- a regular As-As bond with added 2 H near the interface of Al2O3 on As-terminated In0.5Ga0.5As(001), 1.2 Å into the In0.5Ga0.5As from interface 1, the upper As-terminated (001) face of In0.5Ga0.5As against Al2O3: DFT-HSE06 (remark: one site in one model; includes a wider rearrangement of the stack; not checked against measurements) binding energy (positive if bound) relative to 2 separate atoms of interstitial H 9.1 Å into the In0.5Ga0.5As (Fermi level at the VBM of In0.5Ga0.5As) 1.72 eV, binding energy (positive if bound) relative to 2 separate atoms of interstitial H 9.1 Å into the In0.5Ga0.5As (Fermi level at mid-gap of In0.5Ga0.5As) 1.72 eV